At the DFT-LDA level, an O-on-N substitution (next to 2 Al and 2 Ga) in Al2Ga2NP3 (Pm, #6) (substituted fraction x = 1/4) (remark: doubtful: it includes the strain energy of another functional's geometry) shows a substitution energy of -1.52 eV. At the MACE-MPA-0 (machine-learned potential) level, Al2Cu4Ni (R3m, #160) shows an elastic constant C44 of 48.52 GPa, a Poisson's ratio (Hill average) of 0.330, a longitudinal speed of sound in a polycrystal of 5.211 km/s, a transverse speed of sound in a polycrystal of 2.626 km/s and an elastic Debye temperature of 376.7 K.